(11-20) PtNiAl3 surface [P3m1], 6.2 Å thick film; PBE; work function φ 4.6 eV